DFT results

Compound; System; Functional; Remark; Shortest Ag-Cu distance [Å]; Shortest Ag-Al distance [Å]; Bader charge of the Ag solute [e]; Expansion normal to the boundary, relative to the clean one [Å]
Ag substituted on the Cu site at the (211) twin boundary in CuAl₂ (θ phase); 2.71 solute atoms per nm²; r2SCAN; may include another fault beside the boundary; 2.48; 2.63; -1.50; 0.18